Calculated properties

DFT-PBEsol run on tetragonal CuZn2AlS4 in I-42m finished: bulk modulus K = 84 GPa
PET-OMAD-S (machine-learned potential) run on monoclinic Ga2AlPAs2 in Cm finished: bulk modulus K = 70 GPa
DFT-PBEsol run on monoclinic Al2ZnSnN4 in Pm finished: bulk modulus K = 171 GPa
DFT-HSE06 run on Ba3In2Zn in P4/mmm finished: bulk modulus K = 21 GPa
DFT-PBEsol run on tetragonal Sc2CuAl in P4/mmm finished: bulk modulus K = 89 GPa
PET-OMat-S (machine-learned potential) run on CaNi2SiAs in I4mm finished: bulk modulus K = 98 GPa
DFT-PBEsol run on cubic Ru4AlSn3 in Im-3m finished: bulk modulus K = 204 GPa
DFT-PBEsol run on hexagonal MgMo4AlC2 in P-6m2 finished: bulk modulus K = 172 GPa
DFT-PBEsol run on BaMgTl2Cl6 in R-3 finished: bulk modulus K = 22 GPa
PET-OMat-S+D3(BJ) (machine-learned potential) run on tetragonal Ca4AsPO in I4mm finished: bulk modulus K = 63 GPa
PET-OMAD-S (machine-learned potential) run on Ag2GaBSe4 in I-4 finished: bulk modulus K = 67 GPa
MACE-MPA-0 (machine-learned potential) run on tetragonal YCu2Ga2 in I4/mmm finished: bulk modulus K = 89 GPa
PET-OMat-S (machine-learned potential) run on Pt2Fe5Pd in I4/mmm finished: bulk modulus K = 153 GPa
DFT-PBEsol run on tetragonal CsKRb2Mg4Bi4 in I4mm finished: bulk modulus K = 19 GPa
DFT-PBEsol run on tetragonal HfPd2Au in I4/mmm finished: bulk modulus K = 196 GPa
DFT-PBEsol run on monoclinic Sc4N2O3 in C2/m finished: bulk modulus K = 154 GPa
DFT-PBEsol run on cubic Zn4Si in Im-3m finished: bulk modulus K = 67 GPa
DFT-PBEsol run on monoclinic Be2Cd2Se3Te in Pm finished: bulk modulus K = 54 GPa
DFT-PBEsol run on monoclinic Li2InBiTe4 in P2/m finished: bulk modulus K = 34 GPa
BEEF-vdW run on trigonal MgZn2Se3 in P3m1 finished: bulk modulus K = 50 GPa
PET-OMAD-S+D3(BJ) (machine-learned potential) run on trigonal In4GaAlN6 in P3m1 finished: bulk modulus K = 152 GPa
DFT-PBEsol run on cubic SnPb3 in Pm-3m finished: bulk modulus K = 50 GPa
EAM (force field) run on monoclinic Pt2AgAu in P2/m finished: bulk modulus K = 209 GPa
PET-OMAD-S (machine-learned potential) run on tetragonal Ti3Cu2 in I4/mmm finished: bulk modulus K = 122 GPa
DFT-PBEsol run on hexagonal CaAlBiO in P63mc finished: bulk modulus K = 51 GPa
DFT (LDA) run on pyrite-type MgSe2 in Pa-3 finished: bulk modulus K = 59 GPa
DFT-PBEsol run on tetragonal BeCdSi2P4 in I-4 finished: bulk modulus K = 89 GPa
PET-OMAD-S (machine-learned potential) run on cubic In4TeN3 in Pm-3m finished: bulk modulus K = 90 GPa
DFT-HSE06 run on NbW3Si8 in Pmmm finished: bulk modulus K = 227 GPa
DFT-PBEsol run on tetragonal Ta2TiC3 in I4/mmm finished: bulk modulus K = 319 GPa
DFT-PBEsol run on monoclinic In4NSb2As in Pm finished: bulk modulus K = 55 GPa
MACE-MPA-0 (machine-learned potential) run on tetragonal ordered Hf0.75Zr0.25N in P4/mmm finished: bulk modulus K = 274 GPa